Calculated properties

Formula  Symmetry  Case  Method  Ionisation energy [eV]
monoclinic vanadium sesquioxide  C2/m, no. 12  (001) surface, 12.9 Å film  HISS  5.19
orthorhombic PbClBr  Pnma, no. 62  (110) surface, 5.9 Å film  r2SCAN  6.95
trigonal InCdTiCl6  P312, no. 149  (11-20) surface, 9.9 Å film  HSEsol  6.54
Cs2NaFeCl6 double perovskite  Fm-3m  (110) surface, 7.3 Å film  HISS  8.11
trigonal NaAgCdSe2  P3m1, no. 156  (11-20) surface, 6.5 Å film  rMS-RPBEl  4.71
Y2AsSb  -  (11-20) film, about 8 Å thick (on the ordered crystal's own axes), with Lu for the outermost Y  HSE06  4.26
RbK5P2  P3m1  (11-20) surface, 14.1 Å film  PBEsol  2.26
YZnAsO  R-3m  (11-20) surface, 9.8 Å film  r2SCAN  4.16